First-principles data

Task: estimate the rev-vdW-DF2 result for the band of the antisymmetric Si-O stretch of OH bonded to Si (one mode per cell) at the reacting site after the step Si-O-H* + HfCl4 → Si-O-HfCl3* + HCl (earlier: SiCl4 binds at O-H and loses Cl as HCl, then H2O replaces the grafted group's Cl with OH, releasing HCl (three times)) on α-cristobalite SiO2(101) with 4.9 single silanols per nm² (1.6 nm² cell) (remark: such values missed their lab check in r2SCAN+rVV10; the product may have lower forms).
Answer: harm. freq. 948 cm^-1

Task: estimate the rev-vdW-DF2 result for the band of the antisymmetric Al-O stretch of O bonded to two Al and Hf (mixed with the skeletal bend at Hf bonded to Cl and three O; 3 modes per cell) at the reacting site after the step O-H* + (O)2HfCl2* → (O)3HfCl* + HCl (earlier: HfCl4 binds at O-H and loses Cl as HCl, then the grafted group loses Cl as HCl to another O-H) on hydroxylated α-Al2O3(0001), with 15.3 bridging OH per nm² (1.4 nm² cell) (remark: such values missed their lab check in r2SCAN+rVV10; the product may have lower forms; less sure, as it couples to atoms that were held).
Answer: ω_harm (intensity-weighted mean) 623 cm^-1

Task: estimate the rev-vdW-DF2 result for the band of the skeletal bend at C bonded to Mo and O (mixed with the skeletal bend at Mo bonded to five C and O; the 3rd highest in wavenumber of 4 such; one mode per cell) at the reacting site after the step Mo(CO)6 → Mo(CO)5* + CO on hydroxylated (-111) surface of monoclinic HfO2 with 2.3 terminal OH/nm² and 2.3 bridging OH/nm² (1.3 nm² cell) (remark: such values missed their lab check in r2SCAN+rVV10; the product may have lower forms).
Answer: harm. freq. 382 cm^-1

Task: estimate the r2SCAN result for the (Be_Al–C_N) defect complex in wurtzite AlN (P63mc, #186) (charge +4, C1 symmetry, local vibrational mode: the 3rd highest of 3) (remark: less sure, as it changed much in a smaller cell).
Answer: harm. freq. 984 cm^-1 and harmonic wavenumber ν̃ with the defect's carbon-12 atom replaced by carbon-13 981 cm^-1

Task: estimate the r2SCAN result for the (In_Ga–Si_Ga) defect complex in wurtzite GaN (P63mc, #186) (charge +1, C1 symmetry, local vibrational mode: the 6th highest of 7, in a phonon gap) (remark: its lab check passed, but had no case like this).
Answer: harm. freq. 398 cm^-1 and harmonic wavenumber for ²⁸Si → ³⁰Si isotopic substitution at the Si atom of the defect 392 cm^-1

Task: estimate the rev-vdW-DF2 result for the band of the scissor of SiH2 bonded to two Si (one mode per cell) at the reacting site after the step Si2H6(g) → Si2H5* + H* (at two neighbouring top atoms (bare Si and bare Si)) on otherwise H-covered Si(111) (1.2 nm² cell) (remark: the product may have lower forms).
Answer: harm. freq. 881 cm^-1

Task: estimate the r2SCAN+rVV10 result for the band of the S-H stretch of SH bonded to Ge (one mode per cell) on SH/H-terminated Ge(100)-(2×1) (one of each per dimer, all SH on the same side of the dimer row) (1.3 nm² cell).
Answer: harm. freq. 2647 cm^-1, anharmonic frequency (Morse estimate) 2539 cm^-1 and harmonic frequency of the deuterated isotopologue (D replacing H) 1901 cm^-1

Q: What does PBEsol at r2SCAN's lattice give for the (Ag_Zn–Li_i) defect complex in wurtzite ZnO (P63mc, #186) (charge +1, Cs symmetry, local vibrational mode: the 3rd highest of 5, in a phonon gap) (remark: its lab check passed, but had no case like this)?
A: The harm. freq. is 350 cm^-1.

Q: What does RPBE at r2SCAN's lattice give for the (Al_Hf–C_O) defect complex in ordered Hf0.5Zr0.5O2 (Pc, #7) (polar orthorhombic phase, Hf and Zr in alternate (001) planes, charge +3, at a 3-fold site of O, C1 symmetry, local vibrational mode: the 3rd highest of 3) (remark: its lab check passed, but had no case like this; may lie within the host's longitudinal optical band)?
A: The harm. freq. is 792 cm^-1.

Q: What does PBEsol at r2SCAN's lattice give for the (As_B–C_As) defect complex in zinc blende BAs (charge -1, C3v symmetry, local vibrational mode: the highest of 4, 2-fold degenerate) (remark: the cell may be too small; may depend on the cell's size and k-points)?
A: The harm. freq. is 856 cm^-1.

Task: estimate the r2SCAN result for the (N_S–Ta_Mo) defect complex in 2H-MoS2 (P63/mmc, #194) (2H polytype, at the measured lattice, charge -1, Cs symmetry, local vibrational mode: the 2nd highest of 3).
Answer: harm. freq. 591 cm^-1 and localised-mode wavenumber in the harmonic approximation for ¹⁵N rather than ¹⁴N on the defect's N site 573 cm^-1

Task: estimate the r2SCAN+rVV10 result for the band of the Mo-O stretch of O bonded to Mo and three Ti (mixed with the symmetric Ti-O stretch of O bonded to Mo and three Ti; one mode per cell) at the reacting site after the step O-H* + MoO2Cl2 → O-MoO2Cl* + HCl on TiN(111), with a full layer of O in the places of the next N, and H on one O in three (0.9 nm² cell) (remark: such values missed their lab check in r2SCAN+rVV10; an idealized termination; the product may have lower forms).
Answer: harm. freq. 610 cm^-1 and harmonic frequency of the deuterated isotopologue (D replacing H) 612 cm^-1

Task: estimate the PBEsol result for the band of the antisymmetric C-H stretch of CH3 bonded to N (the highest in wavenumber of 3 such; 2 modes per cell) at the reacting site after the step N-H* + Hf(NMe2)4 → N-Hf(NMe2)3* + HNMe2 on amorphous Si3N4 slab bearing 4.3 NH2 and 4.3 NH per square nanometer of surface (1.2 nm² cell) (remark: such values missed their lab check in r2SCAN+rVV10; one small patch, and a learned potential made the glass; the product may have lower forms).
Answer: ω_harm (intensity-weighted mean) 3022 cm^-1

Q: What does RPBE at r2SCAN's lattice give for the (N_O–N_O) defect complex in bixbyite In2O3 (Ia-3, #206) (charge +3, C2 symmetry, local vibrational mode: the only one, mainly a stretch of N-N) (remark: its lab check passed, but had no case like this)?
A: The harm. freq. is 1761 cm^-1.

Q: What does r2SCAN give for the (N_Se–Ta_W) defect complex in 2H-WSe2 (2H polytype, at the measured lattice, charge 0, Cs symmetry, local vibrational mode: the 2nd highest of 4)?
A: The harm. freq. is 596 cm^-1 and the localised-mode wavenumber in the harmonic approximation for ¹⁵N rather than ¹⁴N on the defect's N site is 577 cm^-1.

Task: estimate the rev-vdW-DF2 result for the band of the antisymmetric C-H stretch of CH3 bonded to O (2 modes per cell) at the reacting site before the step OMe* → H2C=O* + H* (earlier: OMe is adsorbed alone) on bare Ru(0001) (1.0 nm² cell) (remark: such values missed their lab check in r2SCAN+rVV10).
Answer: ω_harm (intensity-weighted mean) 3012 cm^-1

Q: What does r2SCAN+rVV10 give for a loss peak (mostly the C-H stretch of CH3 bonded to N; the lower in wavenumber of 2 such) in the infrared difference spectrum (after less before, reacting groups only, field normal to the surface, 20 cm-1 line width) of the step NMe2* → NMe* + CH3* (earlier: NMe2 is adsorbed alone) on bare (110)-oriented Mo (1.1 nm² cell) (remark: such values missed their lab check in r2SCAN+rVV10; the product may have lower forms)?
A: The harm. freq. is 2866 cm^-1.

Task: estimate the r2SCAN result for the (Ga_As–S_As) defect complex in zinc blende GaAs (charge -1, Cs symmetry, further mode above the host's phonon bands: the only one, largest on a Ga with 4 Ga as neighbours).
Answer: harm. freq. 298 cm^-1

Q: What does RPBE at r2SCAN's lattice give for S on Sb's site in zinc-blende GaSb (F-43m) (charge +1, Td symmetry, local vibrational mode: the only one, mostly of atoms other than the defect's S, in a phonon gap) (remark: its lab check passed, but had no case like this)?
A: The harmonic vibrational frequency (64-site supercell, single k-point) is 171 cm^-1.

Q: What does HSE06 at r2SCAN's lattice give for As on Si's site next to P on Si's site in 4H-SiC (P63mc) (4H polytype, charge 0, Cs symmetry, local vibrational mode: the 2nd highest of 2, mostly of atoms other than the defect's P, in a phonon gap) (remark: its lab check passed, but had no case like this; the structure may be metastable in r2SCAN)?
A: The harm. freq. is 670 cm^-1.

Task: estimate the PBEsol result for the band of the symmetric Mo-O stretch of O bonded to Mo (one mode per cell) at the reacting site after the step O-H* + MoO2Cl2 → O-MoO2Cl* + HCl on amorphous InGaZnO4 with 6.9 OH per nm² (1.2 nm² cell) (remark: such values missed their lab check in r2SCAN+rVV10; one small patch, and a learned potential made the glass; the product may have lower forms).
Answer: harm. freq. 978 cm^-1

Task: estimate the PBEsol at r2SCAN's lattice result for the (Be_Ga–V_As) defect complex in CuAu-I ordered In0.5Ga0.5As (In and Ga in alternate (001) planes (the real alloy is mostly random), charge +2, Cs symmetry, local vibrational mode: the 3rd highest of 3).
Answer: harmonic vibrational frequency (64-site supercell, single k-point) 281 cm^-1

Task: estimate the rev-vdW-DF2 result for the band of the O-H stretch of weakly hydrogen-bonded OH bonded to two Zr (2 modes per cell) at the reacting site after the step O-H* + HfCl4 → O-HfCl3* + HCl on hydroxylated monoclinic ZrO2(001), with 7.5 bridging OH per nm² (1.1 nm² cell) (remark: such values missed their lab check in r2SCAN+rVV10; the product may have lower forms).
Answer: ω_harm (intensity-weighted mean) 3601 cm^-1

Q: What does RPBE at r2SCAN's lattice give for the (Si_C–C_i) defect complex in C (Fd-3m, #227) (charge +1, C1 but nearly Cs symmetry, local vibrational mode: the 3rd highest of 3, mostly of atoms other than the defect's C)?
A: The harm. freq. is 1448 cm^-1.

Q: What does rev-vdW-DF2 give for the band of the rock of CH3 bonded to Ir (2 modes per cell) at the reacting site after the step Pt(MeCp)Me3 → Pt(MeCp)Me2* + Me* on bare (111)-oriented Ir (1.0 nm² cell) (remark: such values missed their lab check in r2SCAN+rVV10; other bonds also changed, which the equation doesn't show; the product may have lower forms)?
A: The ω_harm (intensity-weighted mean) is 743 cm^-1.